DFT results

compound  case  functional  remark  smallest-magnitude principal value of the ¹⁷⁷Hf hyperfine tensor [MHz]  ¹⁷⁷Hf HFC principal value Aii (second largest in magnitude) [MHz]  principal component of A(¹⁷⁷Hf) with the largest absolute value [MHz]
monoclinic HfO2  B_i, charge 0, spin 1/2, about C1 symmetry, nucleus: Hf with 7 O at 2.06 to 2.36 Å and 1 B at 2.39 Å, 2.39 Å from the atom with the most spin  hybrid DFT (HSE06)  hardly checked against measurements for such a metal; this charge is never the stable one; the orbital term is left out, and may be large; the isotropic part lacks core polarization  -23.5  -24.1  -26.3